Simulation summary

When a single I_Al defect in the first atomic layer of NiAl(110) (Al/Ni termination) (I moves off-site on relaxation) is calculated with rev-vdW-DF2 (remark: metastable, as the impurity lies lower away from the site), the I height above the topmost atoms of the clean surface is 1.34 angstrom, the I off-centering distance is 1.40 angstrom, the distance from the iodine atom to its nearest nickel neighbor is 2.66 angstrom, the distance from the iodine atom to its nearest aluminum neighbor is 2.96 angstrom, the AIM atomic charge q_I is -0.31 e and the maximum atomic displacement d_max in the host is 0.12 angstrom.
We ran rev-vdW-DF2 on one I dopant at a first-layer Ir lattice site of the Ir(111) slab (I moves off-site on relaxation) (remark: metastable, as the impurity lies lower away from the site) and found that its I height above the topmost atoms of the clean surface is 1.82 angstrom, its I off-centering distance is 2.11 angstrom, its distance from the iodine atom to its nearest iridium neighbor is 2.65 angstrom, its AIM atomic charge q_I is 0.07 e and its maximum atomic displacement d_max in the host is 0.07 angstrom.
When I in place of one Si atom 4.6 Å below the Si-terminated NiSi2(111) surface is calculated with rev-vdW-DF2, the I height above the topmost atoms of the clean surface is -4.49 angstrom, the I off-centering distance is 0.12 angstrom, the distance from the iodine atom to its nearest nickel neighbor is 2.50 angstrom, the distance from the iodine atom to its nearest silicon neighbor is 2.89 angstrom, the AIM atomic charge q_I is 0.00 e and the maximum atomic displacement d_max in the host is 0.31 angstrom.
We ran rev-vdW-DF2 on one iodine atom replacing silicon 4.2 Å into CsCl-type RuSi from the (110) facet terminated by ruthenium and silicon and found that its I height above the topmost atoms of the clean surface is -4.15 angstrom, its I off-centering distance is 0.07 angstrom, its distance from the iodine atom to its nearest ruthenium neighbor is 2.56 angstrom, its distance from the iodine atom to its nearest silicon neighbor is 3.02 angstrom, its AIM atomic charge q_I is 0.30 e and its maximum atomic displacement d_max in the host is 0.18 angstrom.
When Al/Rh-terminated RhAl(110) with one Rh atom 0.2 Å below the surface replaced by I (I moves off-site on relaxation) is calculated with rev-vdW-DF2, the I height above the topmost atoms of the clean surface is 1.90 angstrom, the I off-centering distance is 2.38 angstrom, the distance from the iodine atom to its nearest rhodium neighbor is 2.75 angstrom, the distance from the iodine atom to its nearest aluminum neighbor is 2.94 angstrom, the AIM atomic charge q_I is -0.48 e and the maximum atomic displacement d_max in the host is 0.10 angstrom.
When substitutional I on the Ti site 4.2 Å below the Si-terminated C49-TiSi2(021) surface (axes a < c < b) is calculated with rev-vdW-DF2 (remark: the real surface would probably be partly covered by its own adatoms), the I height above the topmost atoms of the clean surface is -3.83 angstrom, the I off-centering distance is 0.79 angstrom, the distance from the iodine atom to its nearest silicon neighbor is 2.60 angstrom, the distance from the iodine atom to its nearest titanium neighbor is 2.88 angstrom, the AIM atomic charge q_I is -0.42 e and the maximum atomic displacement d_max in the host is 0.72 angstrom.
When substitutional I at a top-layer Si site of Ni/Si-terminated NiSi(111) (b < a < c setting, I relaxes off-site) is calculated with rev-vdW-DF2, the I height above the topmost atoms of the clean surface is 0.74 angstrom, the I off-centering distance is 0.80 angstrom, the distance from the iodine atom to its nearest nickel neighbor is 2.58 angstrom, the distance from the iodine atom to its nearest silicon neighbor is 3.13 angstrom, the AIM atomic charge q_I is -0.14 e and the maximum atomic displacement d_max in the host is 0.14 angstrom.
We ran rev-vdW-DF2 on a single I_Si defect 1.5 Å beneath the Si-terminated CoSi2(111) surface (remark: metastable, as the impurity lies over 1 eV lower away from the site) and found that its I height above the topmost atoms of the clean surface is -1.34 angstrom, its I off-centering distance is 0.12 angstrom, its distance from the iodine atom to its nearest cobalt neighbor is 2.39 angstrom, its distance from the iodine atom to its nearest silicon neighbor is 2.82 angstrom, its AIM atomic charge q_I is -0.02 e and its maximum atomic displacement d_max in the host is 0.30 angstrom.
We ran rev-vdW-DF2 on I in place of one Mo atom 5.0 Å below the Si-terminated tetragonal MoSi2(112) surface (remark: metastable, as a structure with a displaced host atom lies lower) and found that its I height above the topmost atoms of the clean surface is -4.41 angstrom, its I off-centering distance is 0.63 angstrom, its distance from the iodine atom to its nearest silicon neighbor is 2.66 angstrom, its distance from the iodine atom to its nearest molybdenum neighbor is 2.81 angstrom, its AIM atomic charge q_I is -0.31 e and its maximum atomic displacement d_max in the host is 1.11 angstrom.
We ran rev-vdW-DF2 on substitutional I at the Ti site 1.3 Å below the Al-terminated γ-TiAl(110) surface (4-atom reference cell for Miller indices, I off its nominal site in the optimized geometry) (remark: metastable, as the impurity lies lower away from the site) and found that its I height above the topmost atoms of the clean surface is 0.61 angstrom, its I off-centering distance is 1.92 angstrom, its distance from the iodine atom to its nearest aluminum neighbor is 2.92 angstrom, its distance from the iodine atom to its nearest titanium neighbor is 3.26 angstrom, its AIM atomic charge q_I is -0.81 e and its maximum atomic displacement d_max in the host is 0.52 angstrom.
We ran rev-vdW-DF2 on I substituting for one Al atom in the outermost atomic layer of Al-terminated Al3Ta(110) (I moves off-site on relaxation) and found that its I height above the topmost atoms of the clean surface is 1.57 angstrom, its I off-centering distance is 2.09 angstrom, its distance from the iodine atom to its nearest aluminum neighbor is 2.61 angstrom, its distance from the iodine atom to its nearest tantalum neighbor is 3.10 angstrom, its AIM atomic charge q_I is -0.65 e and its maximum atomic displacement d_max in the host is 0.24 angstrom.
When one I dopant at a first-layer Rh lattice site of the Rh(111) slab (I moves off-site on relaxation) is calculated with rev-vdW-DF2, the I height above the topmost atoms of the clean surface is 1.28 angstrom, the I off-centering distance is 1.35 angstrom, the distance from the iodine atom to its nearest rhodium neighbor is 2.69 angstrom, the AIM atomic charge q_I is -0.02 e and the maximum atomic displacement d_max in the host is 0.09 angstrom.